compound & space group & system & functional & remark & result \\
\hline
WS$_{2}$ & No. 31 & sheet, 1 layer & PET-OMat-S (machine-learned potential) & doubtful: it includes the strain energy of another functional's geometry & formation energy -0.6 eV per atom \\
Sn$_{5}$ZnO$_{6}$ & No. 25 & sheet, 2 layers & r2SCAN+rVV10 & - & calculated band gap 1.3 eV \\